{"formula": "BaC₈", "sg": "#191", "xc": "DFT-r2SCAN", "mean Bader basin volume (Ba) [Å³]": 36.1, "mean Bader basin volume (C) [Å³]": 9.6}
{"formula": "Sc₆CN₂", "sg": "#12", "xc": "DFT-r2SCAN", "mean Bader basin volume (Sc) [Å³]": 13.4, "mean Bader basin volume (C) [Å³]": 18.2, "mean Bader basin volume (N) [Å³]": 15.4}